Computed values

With DFT (r2SCAN), we obtain for LaRhGe3 (I4mm) (+3% biaxial strain in the (110) plane) a V/N of 20.6 Å3/atom.